Relaxed structures from a DFT study of these cases:
- C on N's site with added H near the interface of pseudomorphic Al0.25Ga0.75N on GaN(0001)
- C on N's site near the interface of pseudomorphic Al0.25Ga0.75N on GaN(0001)

They can include metastable forms and reference structures, such as a clean host or a free molecule. Learned potentials proposed many of the starting structures, and made any amorphous part.

A periodic cell (Al20CGa140HN159, charge +1, net moment 1 μB), relaxed in r2SCAN:
321
Lattice="12.7344 0 0 0 11.0283 0 0 0 25.7721" pbc="T T T"
N -0.001 1.838 0.714
N 3.183 1.835 0.668
N 6.366 1.838 0.713
N 9.55 1.836 0.671
N 1.589 4.591 0.714
N 4.776 4.591 0.714
N 7.956 4.592 0.714
N 11.143 4.592 0.714
N -0.001 7.349 0.669
N 6.366 7.349 0.668
N 3.183 7.35 0.714
N 9.55 7.351 0.713
N 1.592 10.105 0.714
N 4.773 10.105 0.714
N 7.96 10.105 0.715
N 11.14 10.105 0.715
Ga 1.597 0.919 1.335
Ga 4.77 0.919 1.335
Ga 7.964 0.919 1.336
Ga 11.137 0.919 1.336
Ga 0 3.674 1.347
Ga 3.183 3.667 1.335
Ga 6.367 3.674 1.347
Ga 9.55 3.668 1.336
Ga 1.586 6.433 1.336
Ga 4.78 6.433 1.335
Ga 7.954 6.434 1.335
Ga 11.147 6.434 1.336
Ga 0 9.181 1.335
Ga 3.184 9.187 1.346
Ga 6.367 9.181 1.335
Ga 9.551 9.187 1.348
N 1.591 0.921 3.292
N 4.771 0.921 3.292
N 7.959 0.92 3.292
N 11.138 0.92 3.293
N 3.181 3.674 3.292
N 6.365 3.677 3.3
N 9.548 3.675 3.292
N 12.732 3.677 3.3
N 1.587 6.435 3.293
N 4.775 6.435 3.292
N 7.955 6.435 3.292
N 11.142 6.435 3.292
N 3.181 9.191 3.299
N 6.365 9.188 3.292
N 9.548 9.19 3.3
N 12.732 9.188 3.292
Ga 3.18 1.838 3.932
Ga 6.364 1.837 3.928
Ga 9.548 1.839 3.932
Ga 12.731 1.837 3.929
Ga 1.589 4.596 3.929
Ga 4.771 4.596 3.928
Ga 7.957 4.596 3.929
Ga 11.138 4.596 3.929
Ga 3.18 7.352 3.928
Ga 6.364 7.353 3.932
Ga 9.547 7.352 3.93
Ga 12.731 7.353 3.932
Ga 1.588 10.11 3.928
Ga 4.773 10.11 3.928
Ga 7.955 10.11 3.929
Ga 11.14 10.11 3.929
N 3.182 1.842 5.885
N 6.366 1.841 5.883
N 9.549 1.842 5.885
N 12.732 1.841 5.883
N 1.59 4.6 5.883
N 4.774 4.6 5.883
N 7.959 4.6 5.883
N 11.14 4.6 5.883
N 3.182 7.356 5.882
N 6.366 7.356 5.885
N 9.549 7.356 5.884
N 12.732 7.356 5.885
N 1.589 10.113 5.883
N 4.774 10.113 5.883
N 7.957 10.113 5.883
N 11.141 10.113 5.883
Ga 1.591 0.923 6.521
Ga 4.776 0.923 6.521
Ga 7.959 0.922 6.521
Ga 11.142 0.922 6.521
Ga 3.183 3.681 6.521
Ga 6.368 3.68 6.519
Ga 9.55 3.68 6.523
Ga 12.733 3.68 6.519
Ga 1.592 6.439 6.521
Ga 4.775 6.439 6.521
Ga 7.959 6.437 6.523
Ga 11.142 6.437 6.523
Ga -0.001 9.195 6.522
Ga 3.183 9.194 6.52
Ga 6.367 9.195 6.522
Ga 9.55 9.194 6.523
N 1.588 0.925 8.474
N 4.774 0.925 8.473
N 7.958 0.924 8.472
N 11.139 0.924 8.473
N 3.181 3.686 8.474
N 6.367 3.684 8.472
N 9.548 3.682 8.475
N 12.729 3.683 8.472
N 1.589 6.444 8.472
N 4.773 6.444 8.472
N 7.957 6.439 8.475
N 11.139 6.439 8.475
N 3.181 9.197 8.474
N 6.366 9.197 8.473
N 9.548 9.196 8.477
N 12.73 9.197 8.474
Ga 3.18 1.846 9.107
Ga 6.367 1.845 9.109
Ga 9.547 1.844 9.114
Ga 12.728 1.844 9.11
Ga 1.585 4.606 9.106
Ga 4.776 4.606 9.106
Ga 7.958 4.602 9.116
Ga 11.137 4.602 9.116
Ga 3.18 7.359 9.116
Ga 6.365 7.36 9.113
Ga 9.547 7.357 9.117
Ga 12.729 7.36 9.114
Ga 1.587 10.114 9.112
Ga 4.774 10.114 9.111
Ga 7.955 10.116 9.116
Ga 11.14 10.116 9.116
N 6.372 1.847 11.059
N 9.549 1.846 11.063
N 12.726 1.847 11.06
N 3.182 1.852 11.06
N 1.582 4.614 11.056
N 4.78 4.614 11.056
N 7.96 4.605 11.068
N 11.137 4.605 11.069
N 3.181 7.362 11.069
N 6.367 7.363 11.063
N 9.548 7.358 11.069
N 12.729 7.363 11.063
N 1.587 10.116 11.064
N 4.776 10.116 11.063
N 7.955 10.119 11.069
N 11.142 10.119 11.069
Ga 1.583 0.927 11.69
Ga 4.783 0.926 11.689
Ga 7.96 0.928 11.712
Ga 11.138 0.928 11.712
Ga 3.182 3.706 11.671
Ga 6.368 3.684 11.697
Ga 9.549 3.682 11.712
Ga 12.731 3.684 11.698
Ga 1.586 6.448 11.709
Ga 4.777 6.448 11.709
Ga 7.956 6.442 11.712
Ga 11.142 6.442 11.712
Ga 3.182 9.203 11.704
Ga 6.367 9.198 11.711
Ga 9.549 9.198 11.701
Ga 12.731 9.198 11.712
N 1.616 0.956 13.642
N 4.748 0.954 13.639
N 3.181 3.703 13.62
N 6.365 3.683 13.643
N 12.731 3.683 13.643
N 9.548 9.196 13.646
N 7.988 0.943 13.668
N 11.11 0.943 13.669
N 9.548 3.646 13.669
N 1.556 6.469 13.666
N 4.805 6.47 13.666
N 7.925 6.457 13.668
N 11.171 6.458 13.668
N 3.18 9.21 13.652
N 6.365 9.166 13.669
N 12.731 9.166 13.67
Al 3.184 1.911 14.143
Ga 6.365 1.844 14.292
Al 9.549 1.843 14.276
Ga 12.732 1.844 14.294
Ga 1.581 4.615 14.279
Ga 4.781 4.615 14.279
Ga 7.957 4.601 14.288
Ga 11.139 4.601 14.289
Ga 3.181 7.368 14.29
Al 6.367 7.362 14.276
Ga 9.548 7.357 14.289
Al 12.729 7.362 14.276
Ga 1.582 10.126 14.293
Ga 4.78 10.126 14.291
Ga 7.959 10.116 14.291
Ga 11.137 10.116 14.292
H 3.177 0.788 15.642
C 3.18 1.744 16.175
N 9.548 1.838 16.168
N 6.401 1.873 16.249
N 12.695 1.873 16.25
N 1.557 4.572 16.234
N 4.806 4.573 16.234
N 7.929 4.577 16.243
N 11.169 4.577 16.243
N 6.367 7.344 16.168
N 12.729 7.343 16.168
N 3.181 7.391 16.245
N 9.548 7.385 16.244
N 7.991 10.087 16.246
N 11.105 10.086 16.247
N 1.603 10.088 16.255
N 4.758 10.089 16.254
Ga 3.182 3.654 16.814
Al 6.372 3.674 16.845
Al 12.725 3.673 16.846
Ga 1.584 6.433 16.848
Ga 4.778 6.434 16.848
Al 9.549 9.184 16.849
Ga 1.52 0.92 16.928
Ga 4.845 0.92 16.925
Ga 7.981 0.916 16.856
Ga 11.118 0.916 16.857
Ga 9.549 3.666 16.851
Ga 7.953 6.433 16.85
Ga 11.144 6.432 16.851
Al 3.18 9.195 16.854
Ga 6.371 9.171 16.853
Ga 12.726 9.171 16.853
N 6.367 3.667 18.738
N 12.73 3.666 18.738
N 3.18 9.185 18.746
N 9.548 9.182 18.74
N 7.994 0.929 18.813
N 11.102 0.929 18.814
N 3.181 3.614 18.78
N 9.548 3.63 18.808
N 1.557 6.441 18.805
N 4.805 6.441 18.804
N 7.925 6.444 18.807
N 11.171 6.444 18.807
N 6.367 9.139 18.81
N 12.728 9.139 18.811
N 1.596 0.92 18.864
N 4.765 0.92 18.861
Al 3.18 1.82 19.411
Ga 6.382 1.842 19.436
Al 9.548 1.831 19.417
Ga 12.714 1.841 19.437
Ga 1.587 4.577 19.403
Ga 4.775 4.577 19.403
Ga 7.952 4.586 19.412
Ga 11.145 4.585 19.413
Ga 3.181 7.349 19.411
Al 6.365 7.34 19.411
Al 12.731 7.34 19.412
Ga 9.548 7.351 19.413
Ga 1.588 10.085 19.431
Ga 4.772 10.085 19.43
Ga 7.963 10.097 19.416
Ga 11.133 10.096 19.416
N 3.182 1.83 21.303
N 9.549 1.831 21.306
N 6.365 7.343 21.301
N 12.733 7.343 21.301
N 6.371 1.871 21.387
N 12.726 1.871 21.388
N 1.559 4.566 21.364
N 4.804 4.566 21.364
N 7.925 4.57 21.371
N 11.173 4.569 21.371
N 3.182 7.381 21.37
N 9.549 7.383 21.371
N 1.622 10.077 21.385
N 4.741 10.077 21.384
N 7.99 10.083 21.374
N 11.108 10.083 21.375
Ga 1.595 0.915 21.974
Ga 4.768 0.915 21.974
Ga 7.967 0.914 21.981
Ga 11.131 0.914 21.981
Ga 3.182 3.659 21.973
Al 6.365 3.672 21.977
Ga 9.549 3.663 21.975
Al 12.732 3.672 21.977
Ga 1.584 6.426 21.97
Ga 4.779 6.427 21.97
Ga 7.951 6.43 21.973
Ga 11.147 6.429 21.973
Al 3.182 9.178 21.982
Ga 6.368 9.172 21.978
Al 9.549 9.182 21.976
Ga 12.73 9.172 21.978
N 1.624 0.933 23.933
N 4.739 0.933 23.933
N 7.993 0.933 23.937
N 11.105 0.933 23.937
N 3.182 3.631 23.931
N 9.549 3.631 23.933
N 6.365 3.673 23.87
N 12.733 3.673 23.871
N 1.555 6.447 23.93
N 4.808 6.447 23.929
N 7.923 6.448 23.931
N 11.175 6.448 23.931
N 6.366 9.143 23.935
N 12.731 9.143 23.935
N 3.182 9.182 23.874
N 9.549 9.184 23.87
Al 3.182 1.832 24.539
Ga 6.365 1.837 24.53
Al 9.549 1.833 24.543
Ga 12.733 1.837 24.53
Ga 1.587 4.588 24.531
Ga 4.776 4.588 24.531
Ga 7.954 4.588 24.531
Ga 11.144 4.588 24.531
Ga 3.182 7.348 24.531
Al 6.365 7.345 24.54
Al 12.733 7.345 24.54
Ga 9.549 7.351 24.53
Ga 1.593 10.101 24.531
Ga 4.77 10.101 24.531
Ga 7.961 10.101 24.533
Ga 11.136 10.101 24.533

A periodic cell (Al20CGa140HN159, charge +1, net moment 1 μB), relaxed in r2SCAN:
321
Lattice="12.7344 0 0 0 11.0283 0 0 0 25.7721" pbc="T T T"
N 0.002 1.842 0.714
N 3.185 1.84 0.669
N 6.369 1.841 0.714
N 9.553 1.84 0.669
N 1.591 4.596 0.713
N 4.778 4.596 0.715
N 7.959 4.596 0.715
N 11.145 4.596 0.713
N 0.001 7.355 0.668
N 3.185 7.356 0.716
N 6.37 7.354 0.671
N 9.552 7.356 0.713
N 1.595 10.111 0.714
N 4.775 10.11 0.714
N 7.963 10.11 0.715
N 11.142 10.11 0.712
Ga 1.599 0.924 1.336
Ga 4.772 0.923 1.335
Ga 7.967 0.924 1.335
Ga 11.14 0.923 1.335
Ga 0.002 3.678 1.347
Ga 3.185 3.672 1.335
Ga 6.369 3.678 1.347
Ga 9.553 3.672 1.336
Ga 1.588 6.438 1.335
Ga 4.783 6.438 1.336
Ga 7.957 6.438 1.337
Ga 11.149 6.438 1.335
Ga 0.002 9.186 1.335
Ga 3.186 9.192 1.347
Ga 6.37 9.186 1.336
Ga 9.554 9.191 1.347
N 1.591 0.921 3.292
N 4.771 0.921 3.292
N 7.959 0.921 3.292
N 11.138 0.921 3.292
N 3.181 3.675 3.292
N 6.365 3.677 3.3
N 9.548 3.675 3.292
N 12.732 3.677 3.299
N 1.587 6.435 3.292
N 4.775 6.435 3.293
N 7.955 6.435 3.293
N 11.142 6.435 3.292
N 3.181 9.191 3.3
N 6.365 9.189 3.292
N 9.549 9.191 3.299
N 12.732 9.189 3.292
Ga 3.18 1.839 3.932
Ga 6.364 1.838 3.929
Ga 9.547 1.839 3.932
Ga 12.73 1.838 3.928
Ga 1.589 4.596 3.928
Ga 4.771 4.596 3.929
Ga 7.957 4.596 3.929
Ga 11.138 4.596 3.929
Ga 3.18 7.351 3.928
Ga 6.364 7.353 3.933
Ga 9.547 7.352 3.93
Ga 12.73 7.352 3.932
Ga 1.587 10.11 3.928
Ga 4.773 10.11 3.929
Ga 7.955 10.11 3.929
Ga 11.139 10.11 3.929
N 3.179 1.837 5.885
N 6.363 1.837 5.883
N 9.546 1.838 5.885
N 12.729 1.837 5.883
N 1.588 4.595 5.883
N 4.771 4.595 5.883
N 7.955 4.595 5.883
N 11.137 4.595 5.883
N 3.18 7.35 5.881
N 6.364 7.351 5.885
N 9.546 7.351 5.884
N 12.729 7.351 5.884
N 1.587 10.108 5.883
N 4.772 10.109 5.883
N 7.955 10.109 5.883
N 11.138 10.108 5.882
Ga 1.588 0.918 6.52
Ga 4.773 0.918 6.521
Ga 7.956 0.918 6.522
Ga 11.138 0.918 6.52
Ga 3.18 3.676 6.521
Ga 6.365 3.676 6.521
Ga 9.547 3.676 6.523
Ga 12.73 3.676 6.519
Ga 1.589 6.433 6.52
Ga 4.772 6.432 6.522
Ga 7.956 6.432 6.524
Ga 11.139 6.432 6.523
Ga 3.181 9.188 6.518
Ga 6.365 9.189 6.521
Ga 9.547 9.189 6.523
Ga 12.73 9.189 6.52
N 1.582 0.916 8.473
N 4.769 0.917 8.473
N 7.951 0.917 8.473
N 11.132 0.916 8.471
N 3.176 3.676 8.473
N 6.361 3.675 8.474
N 9.542 3.675 8.475
N 12.724 3.677 8.472
N 1.584 6.433 8.472
N 4.769 6.432 8.474
N 7.952 6.431 8.476
N 11.134 6.431 8.475
N 3.177 9.186 8.471
N 6.362 9.188 8.473
N 9.543 9.188 8.477
N 12.724 9.187 8.471
Ga 3.175 1.836 9.107
Ga 6.361 1.836 9.111
Ga 9.541 1.837 9.113
Ga 12.72 1.838 9.105
Ga 1.582 4.596 9.109
Ga 4.768 4.595 9.112
Ga 7.951 4.594 9.118
Ga 11.131 4.595 9.116
Ga 3.176 7.348 9.115
Ga 9.542 7.349 9.117
Ga 12.725 7.35 9.112
Ga 6.36 7.35 9.114
Ga 1.582 10.102 9.104
Ga 4.769 10.105 9.109
Ga 7.95 10.108 9.116
Ga 11.135 10.108 9.114
N 3.171 1.833 11.059
N 6.361 1.835 11.063
N 9.539 1.837 11.062
N 12.714 1.838 11.055
N 1.58 4.598 11.06
N 4.767 4.596 11.064
N 7.95 4.593 11.072
N 11.129 4.595 11.069
N 3.176 7.345 11.068
N 6.36 7.349 11.065
N 9.542 7.347 11.07
N 12.725 7.348 11.062
N 1.58 10.096 11.054
N 4.771 10.101 11.059
N 7.948 10.108 11.069
N 11.136 10.108 11.066
Ga 1.566 0.906 11.669
Ga 4.773 0.909 11.689
Ga 7.952 0.917 11.711
Ga 11.128 0.918 11.707
Ga 3.173 3.681 11.69
Ga 6.357 3.672 11.705
Ga 9.541 3.672 11.713
Ga 12.725 3.676 11.697
Ga 1.582 6.433 11.711
Ga 4.77 6.432 11.712
Ga 7.95 6.43 11.713
Ga 11.136 6.431 11.712
Ga 3.178 9.186 11.696
Ga 6.361 9.184 11.712
Ga 9.543 9.187 11.7
Ga 12.724 9.183 11.707
N 1.568 0.909 13.618
N 4.731 0.924 13.64
N 3.163 3.638 13.642
N 12.725 3.677 13.643
N 3.178 9.189 13.642
N 9.543 9.187 13.645
N 7.978 0.934 13.67
N 11.095 0.934 13.663
N 9.539 3.639 13.669
N 6.349 3.669 13.653
N 1.553 6.45 13.668
N 4.797 6.448 13.67
N 7.92 6.446 13.67
N 11.165 6.448 13.669
N 12.722 9.148 13.663
N 6.36 9.151 13.669
Al 3.119 1.802 14.143
Ga 6.354 1.826 14.292
Al 9.539 1.837 14.275
Ga 12.713 1.839 14.277
Ga 1.584 4.594 14.293
Ga 4.756 4.595 14.293
Ga 7.945 4.59 14.292
Ga 11.132 4.594 14.288
Al 6.362 7.348 14.276
Ga 9.543 7.349 14.289
Al 12.725 7.349 14.274
Ga 3.176 7.351 14.29
Ga 1.579 10.095 14.278
Ga 4.77 10.107 14.292
Ga 7.953 10.105 14.29
Ga 11.134 10.107 14.285
H 4.093 2.368 15.644
N 9.559 1.841 16.168
N 0.005 1.882 16.233
C 3.264 1.888 16.172
N 1.54 4.614 16.249
N 7.923 4.573 16.247
N 11.168 4.581 16.243
N 6.376 7.348 16.168
N 3.182 7.393 16.245
N 9.55 7.389 16.244
N 12.727 7.367 16.167
N 1.629 10.097 16.233
N 4.766 10.062 16.249
N 7.997 10.092 16.245
N 11.114 10.098 16.24
N 6.377 1.862 16.255
N 4.798 4.594 16.255
Ga 1.611 0.934 16.814
Ga 11.144 0.927 16.848
Al 12.731 3.687 16.845
Ga 0.002 9.195 16.848
Al 3.19 9.191 16.847
Al 9.557 9.191 16.846
Ga 4.812 0.859 16.928
Ga 7.98 0.923 16.853
Ga 3.146 3.74 16.929
Al 6.361 3.674 16.855
Ga 9.549 3.67 16.851
Ga 4.787 6.448 16.854
Ga 7.956 6.431 16.852
Ga 11.148 6.441 16.851
Ga 1.576 6.462 16.855
Ga 6.387 9.169 16.856
N 0.005 3.685 18.737
N 6.368 3.679 18.747
N 3.192 9.197 18.739
N 9.558 9.195 18.737
N 8.005 0.942 18.81
N 11.121 0.945 18.803
N 1.645 0.953 18.78
N 9.555 3.642 18.807
N 1.559 6.466 18.811
N 4.814 6.463 18.812
N 7.931 6.454 18.808
N 11.181 6.459 18.807
N 0.008 9.164 18.804
N 6.379 9.152 18.812
N 4.77 0.926 18.862
N 3.183 3.673 18.864
Al 3.198 1.85 19.412
Al 9.562 1.843 19.412
Ga 0.015 1.852 19.404
Ga 6.388 1.85 19.432
Ga 1.576 4.612 19.436
Ga 4.793 4.609 19.433
Ga 7.958 4.594 19.415
Ga 11.151 4.598 19.412
Al 0.002 7.365 19.412
Ga 3.187 7.366 19.416
Al 6.376 7.355 19.416
Ga 9.555 7.363 19.412
Ga 1.607 10.12 19.404
Ga 4.781 10.093 19.437
Ga 7.974 10.11 19.416
Ga 11.143 10.114 19.41
N 3.19 1.843 21.303
N 9.559 1.842 21.301
N 0.003 7.36 21.301
N 6.373 7.356 21.305
N 0.009 1.881 21.364
N 6.379 1.882 21.385
N 1.557 4.586 21.387
N 4.817 4.584 21.386
N 7.932 4.58 21.373
N 11.179 4.581 21.37
N 3.187 7.395 21.374
N 9.555 7.395 21.37
N 1.631 10.099 21.365
N 4.749 10.088 21.387
N 7.998 10.095 21.373
N 11.115 10.096 21.368
Ga 1.605 0.929 21.973
Ga 4.776 0.927 21.975
Ga 7.976 0.926 21.978
Ga 11.145 0.928 21.97
Al 0.002 3.68 21.977
Ga 3.188 3.675 21.974
Al 6.375 3.682 21.984
Ga 9.556 3.673 21.974
Ga 1.587 6.447 21.98
Ga 4.787 6.445 21.98
Ga 7.959 6.44 21.975
Ga 11.153 6.442 21.973
Ga 0.006 9.191 21.97
Al 3.186 9.194 21.979
Ga 6.377 9.184 21.981
Al 9.557 9.194 21.974
N 1.629 0.943 23.931
N 4.744 0.942 23.933
N 7.999 0.942 23.935
N 11.112 0.943 23.929
N 3.186 3.64 23.933
N 9.554 3.639 23.932
N 0.001 3.678 23.87
N 6.371 3.68 23.876
N 1.559 6.458 23.936
N 4.812 6.459 23.937
N 7.928 6.456 23.933
N 11.18 6.457 23.931
N 0.003 9.155 23.929
N 3.184 9.194 23.872
N 6.372 9.153 23.936
N 9.555 9.193 23.868
Ga 0.003 1.845 24.531
Al 3.187 1.841 24.54
Ga 6.371 1.845 24.532
Al 9.555 1.841 24.54
Ga 1.59 4.596 24.53
Ga 4.781 4.596 24.532
Ga 7.959 4.596 24.533
Ga 11.148 4.596 24.531
Al 0.001 7.357 24.54
Ga 3.185 7.36 24.534
Al 6.371 7.355 24.543
Ga 9.554 7.359 24.53
Ga 1.597 10.111 24.531
Ga 4.774 10.11 24.531
Ga 7.967 10.11 24.532
Ga 11.142 10.111 24.529

A periodic cell (Al20CGa140HN159), relaxed in r2SCAN:
321
Lattice="12.7344 0 0 0 11.0283 0 0 0 25.7721" pbc="T T T"
N 3.182 1.837 0.668
N 6.365 1.839 0.714
N 9.549 1.837 0.671
N 12.732 1.839 0.714
N 1.589 4.593 0.714
N 4.775 4.593 0.714
N 7.955 4.593 0.714
N 11.142 4.593 0.714
N 3.182 7.352 0.714
N 6.365 7.35 0.669
N 9.549 7.353 0.714
N 12.733 7.35 0.669
N 1.591 10.107 0.714
N 4.772 10.107 0.714
N 7.959 10.107 0.716
N 11.139 10.107 0.716
Ga 1.595 0.921 1.338
Ga 4.768 0.921 1.338
Ga 7.962 0.921 1.338
Ga 11.136 0.921 1.338
Ga 3.182 3.669 1.338
Ga 6.365 3.675 1.35
Ga 9.549 3.67 1.339
Ga 12.732 3.675 1.35
Ga 1.585 6.435 1.339
Ga 4.779 6.435 1.338
Ga 7.952 6.435 1.338
Ga 11.146 6.435 1.338
Ga 3.182 9.189 1.349
Ga 6.365 9.183 1.338
Ga 12.732 9.183 1.338
Ga 9.549 9.189 1.351
N 1.592 0.921 3.293
N 4.772 0.921 3.293
N 7.959 0.921 3.294
N 11.139 0.921 3.294
N 3.182 3.675 3.294
N 6.366 3.677 3.301
N 9.549 3.675 3.293
N 12.733 3.677 3.301
N 1.588 6.435 3.293
N 4.776 6.435 3.293
N 7.956 6.435 3.293
N 11.143 6.435 3.293
N 3.182 9.191 3.3
N 6.366 9.189 3.293
N 9.549 9.191 3.302
N 12.733 9.189 3.293
Ga 3.182 1.839 3.933
Ga 6.366 1.838 3.929
Ga 9.549 1.839 3.933
Ga 12.733 1.838 3.929
Ga 1.591 4.597 3.93
Ga 4.773 4.597 3.93
Ga 7.959 4.597 3.93
Ga 11.14 4.597 3.93
Ga 3.182 7.353 3.929
Ga 6.366 7.353 3.933
Ga 9.549 7.352 3.931
Ga 12.732 7.353 3.933
Ga 1.589 10.111 3.929
Ga 4.775 10.111 3.929
Ga 7.957 10.111 3.93
Ga 11.142 10.111 3.93
N 3.183 1.841 5.887
N 6.367 1.84 5.884
N 9.55 1.841 5.886
N 12.733 1.84 5.885
N 1.591 4.599 5.885
N 4.774 4.599 5.885
N 7.959 4.599 5.884
N 11.14 4.599 5.884
N 3.183 7.355 5.883
N 6.367 7.355 5.886
N 9.55 7.355 5.886
N 12.732 7.355 5.886
N 1.59 10.112 5.885
N 4.775 10.112 5.885
N 7.958 10.112 5.885
N 11.141 10.112 5.885
Ga 1.59 0.922 6.52
Ga 4.775 0.922 6.52
Ga 7.959 0.921 6.52
Ga 11.141 0.921 6.52
Ga 3.183 3.68 6.52
Ga 6.367 3.68 6.518
Ga 9.55 3.68 6.522
Ga 12.732 3.68 6.518
Ga 1.591 6.438 6.52
Ga 4.774 6.438 6.52
Ga 7.959 6.436 6.522
Ga 11.141 6.436 6.522
Ga 3.183 9.193 6.519
Ga 6.367 9.194 6.521
Ga 9.55 9.193 6.522
Ga 12.732 9.194 6.521
N 1.59 0.924 8.475
N 4.776 0.924 8.475
N 7.96 0.923 8.474
N 11.14 0.923 8.474
N 3.183 3.684 8.475
N 6.369 3.682 8.473
N 9.55 3.681 8.476
N 12.731 3.682 8.473
N 1.591 6.442 8.473
N 4.775 6.442 8.473
N 7.959 6.438 8.476
N 11.141 6.438 8.477
N 3.183 9.195 8.475
N 6.368 9.196 8.475
N 9.55 9.195 8.479
N 12.732 9.196 8.475
Ga 3.183 1.844 9.106
Ga 6.37 1.843 9.107
Ga 9.55 1.843 9.112
Ga 12.73 1.843 9.107
Ga 1.587 4.605 9.104
Ga 4.778 4.605 9.104
Ga 7.96 4.601 9.114
Ga 11.14 4.601 9.114
Ga 3.183 7.358 9.113
Ga 6.368 7.359 9.111
Ga 9.55 7.356 9.115
Ga 12.732 7.359 9.111
Ga 1.59 10.113 9.11
Ga 4.776 10.113 9.109
Ga 7.958 10.115 9.114
Ga 11.142 10.115 9.114
N 6.373 1.845 11.06
N 9.55 1.844 11.065
N 12.728 1.845 11.06
N 3.183 1.85 11.061
N 1.584 4.612 11.057
N 4.782 4.612 11.057
N 7.962 4.603 11.069
N 11.138 4.603 11.069
N 3.183 7.36 11.07
N 6.369 7.361 11.064
N 9.55 7.356 11.07
N 12.731 7.361 11.064
N 1.588 10.114 11.064
N 4.778 10.114 11.064
N 7.957 10.117 11.07
N 11.144 10.117 11.07
Ga 1.583 0.925 11.688
Ga 4.783 0.925 11.688
Ga 7.961 0.926 11.71
Ga 11.139 0.926 11.71
Ga 3.183 3.704 11.668
Ga 6.368 3.682 11.695
Ga 9.55 3.68 11.709
Ga 12.732 3.683 11.695
Ga 1.588 6.447 11.706
Ga 4.778 6.447 11.706
Ga 7.957 6.44 11.709
Ga 11.143 6.441 11.709
Ga 3.183 9.202 11.702
Ga 6.368 9.196 11.71
Ga 9.55 9.197 11.699
Ga 12.732 9.196 11.71
N 1.617 0.954 13.641
N 4.748 0.954 13.64
N 3.182 3.702 13.62
N 6.366 3.682 13.643
N 12.732 3.682 13.643
N 9.549 9.195 13.646
N 7.989 0.942 13.669
N 11.111 0.942 13.669
N 9.549 3.645 13.669
N 1.558 6.468 13.666
N 4.807 6.469 13.666
N 7.927 6.457 13.669
N 11.172 6.457 13.669
N 3.182 9.209 13.652
N 6.367 9.165 13.67
N 12.732 9.165 13.67
Al 3.183 1.911 14.144
Ga -0.001 1.843 14.292
Ga 6.366 1.843 14.292
Al 9.55 1.842 14.274
Ga 1.582 4.614 14.277
Ga 4.782 4.614 14.277
Ga 7.958 4.6 14.286
Ga 11.14 4.6 14.286
Ga 3.182 7.368 14.287
Al 6.368 7.361 14.274
Ga 9.55 7.357 14.287
Al 12.731 7.361 14.274
Ga 1.584 10.126 14.291
Ga 4.781 10.126 14.291
Ga 7.96 10.115 14.29
Ga 11.139 10.115 14.29
H 3.18 0.791 15.64
C 3.181 1.746 16.175
N 9.549 1.838 16.167
N 6.402 1.873 16.249
N 12.696 1.873 16.25
N 1.557 4.573 16.234
N 4.806 4.573 16.234
N 7.929 4.577 16.243
N 11.169 4.577 16.243
N 6.368 7.344 16.168
N 12.73 7.344 16.168
N 3.182 7.391 16.245
N 9.549 7.385 16.244
N 7.992 10.086 16.247
N 11.106 10.086 16.247
N 1.605 10.089 16.255
N 4.76 10.088 16.255
Ga 3.181 3.653 16.811
Al 6.372 3.673 16.843
Ga 9.549 3.666 16.849
Al 12.726 3.673 16.844
Ga 1.585 6.434 16.846
Ga 4.779 6.434 16.846
Ga 7.953 6.433 16.849
Ga 11.145 6.433 16.849
Al 9.549 9.184 16.847
Ga 1.523 0.923 16.925
Ga 4.84 0.922 16.925
Ga 7.979 0.917 16.854
Ga 11.118 0.917 16.855
Al 3.182 9.196 16.852
Ga 6.37 9.172 16.851
Ga 12.727 9.172 16.851
N 6.367 3.668 18.737
N 12.73 3.668 18.737
N 3.181 9.187 18.745
N 9.548 9.183 18.739
N 7.995 0.93 18.813
N 11.102 0.93 18.813
N 3.181 3.616 18.779
N 9.548 3.631 18.807
N 1.557 6.442 18.804
N 4.805 6.442 18.804
N 7.925 6.445 18.806
N 11.172 6.445 18.806
N 6.368 9.14 18.81
N 12.728 9.14 18.81
N 1.597 0.921 18.863
N 4.766 0.921 18.863
Al 3.181 1.821 19.41
Ga 6.382 1.843 19.436
Al 9.549 1.832 19.417
Ga 12.715 1.843 19.436
Ga 1.588 4.578 19.402
Ga 4.775 4.578 19.402
Ga 7.952 4.587 19.412
Ga 11.145 4.587 19.412
Al 6.366 7.342 19.411
Al 12.731 7.341 19.411
Ga 3.181 7.351 19.411
Ga 9.549 7.353 19.413
Ga 1.589 10.087 19.431
Ga 4.774 10.087 19.431
Ga 7.963 10.098 19.416
Ga 11.133 10.098 19.416
N 3.181 1.833 21.302
N 9.549 1.834 21.305
N 6.365 7.345 21.3
N 12.732 7.345 21.3
N 6.371 1.874 21.386
N 12.726 1.874 21.387
N 1.558 4.568 21.363
N 4.804 4.568 21.363
N 7.924 4.572 21.37
N 11.173 4.572 21.37
N 3.181 7.383 21.369
N 9.548 7.386 21.37
N 1.622 10.079 21.384
N 4.74 10.079 21.384
N 7.989 10.085 21.374
N 11.107 10.085 21.374
Ga 1.595 0.917 21.975
Ga 4.767 0.917 21.975
Ga 7.966 0.917 21.982
Ga 11.13 0.917 21.983
Ga 3.181 3.662 21.974
Al 6.365 3.674 21.979
Ga 9.548 3.665 21.976
Al 12.732 3.674 21.979
Ga 1.584 6.429 21.972
Ga 4.779 6.429 21.972
Ga 7.95 6.432 21.975
Ga 11.146 6.432 21.975
Al 3.181 9.181 21.983
Ga 6.367 9.175 21.98
Al 9.548 9.185 21.977
Ga 12.73 9.174 21.98
N 1.624 0.936 23.932
N 4.738 0.936 23.932
N 7.992 0.935 23.936
N 11.104 0.935 23.937
N 3.181 3.633 23.93
N 9.548 3.633 23.932
N 6.364 3.675 23.87
N 12.732 3.675 23.87
N 1.555 6.449 23.929
N 4.808 6.449 23.929
N 7.922 6.45 23.931
N 11.175 6.45 23.931
N 6.366 9.146 23.935
N 12.73 9.145 23.935
N 3.181 9.185 23.874
N 9.548 9.187 23.869
Al 3.181 1.835 24.542
Ga 6.364 1.84 24.534
Al 9.549 1.836 24.546
Ga 12.732 1.84 24.534
Ga 1.586 4.59 24.534
Ga 4.776 4.59 24.534
Ga 7.953 4.591 24.535
Ga 11.144 4.591 24.535
Al 6.365 7.348 24.543
Al 12.732 7.348 24.543
Ga 3.181 7.351 24.534
Ga 9.549 7.353 24.534
Ga 1.593 10.104 24.534
Ga 4.77 10.104 24.534
Ga 7.961 10.103 24.536
Ga 11.136 10.103 24.537
